1. SrSn3Ti4O12 (space group Amm2), -1.5% uniaxial strain along [010]: HSE06 computed minimum direct band gap 2.403 eV